{"compound": "Cs1 Sc2 Te2 Th1(0 0 1) surface", "space_group": "Amm2", "system": "a different cut", "method": "r2SCAN meta-GGA", "surface energy [J/m2]": 0.40}
{"compound": "Ba1 Cd3 S4", "space_group": "P3_121", "method": "HSE06 hybrid DFT", "theoretical band gap [eV]": 2.50}
{"compound": "Cd1 Mo8 Re4 Sb2", "space_group": "I4/mmm", "method": "r2SCAN meta-GGA", "energy of formation [eV/atom]": 0.09}
{"compound": "Fe1 Ge1 Mn1", "space_group": "P-3m1", "method": "r2SCAN meta-GGA", "bulk modulus [GPa]": 96}
{"compound": "Na4Mg2Sn6B9N9Se16", "space_group": "P3m1", "method": "r²SCAN+rVV10", "energy of formation [eV/atom]": -1.00}
{"compound": "As1 Cu2 Li4 S8 Sb1", "space_group": "P-4", "system": "S vacancy", "method": "the study of a defect in HSE06 (with r²SCAN's lattice and size correction)", "defect's donor level by HSE06, below the conduction-band bottom [eV]": 2.04, "distance of the anion vacancy's deepest level from a band edge, by HSE06 [eV]": 0.40}
{"compound": "Ag2 Mg1 Si1 Te4", "space_group": "I-4", "method": "r²SCAN+rVV10", "theoretical least direct gap [eV]": 1.33}
{"compound": "Ga2 Ir1 Li1", "space_group": "Fm-3m", "method": "r2SCAN meta-GGA", "energy of formation [eV/atom]": -0.53}
{"compound": "Ba4 Cu5 Nd2 O14 Ta1(1 0 0) surface", "space_group": "P4/mbm", "method": "r2SCAN meta-GGA", "remark": "4f levels left out", "ionization energy [eV]": 4.91}
{"compound": "Ca1 Hf1 N2", "space_group": "R-3m", "method": "HSE06 hybrid DFT", "volume [Å³/atom]": 13.0}
{"compound": "Hf5 K1 S24 Sb4 Ta3", "space_group": "P312", "method": "r2SCAN meta-GGA", "volume [Å³/atom]": 29.4}
{"compound": "F2 O1 Se1 Tb2", "space_group": "P6_3/m", "method": "HSE06 hybrid DFT", "remark": "4f levels left out", "theoretical band gap [eV]": 3.83}
{"compound": "Ag1 K1 Li1 Sb1 Se4", "space_group": "I-4", "method": "r²SCAN+rVV10", "energy of formation [eV/atom]": -0.69}
{"compound": "Rb3Tl4I7", "space_group": "R3", "method": "r2SCAN meta-GGA", "energy of formation [eV/atom]": -1.17}
{"compound": "Pb2As2O7 (lead pyroarsenate)", "space_group": "Imma", "method": "HSE06 hybrid DFT", "theoretical band gap [eV]": 2.08}
{"compound": "Al1 In1 La2 O10 Ta2", "space_group": "C2/c", "method": "r2SCAN meta-GGA", "bulk modulus [GPa]": 90}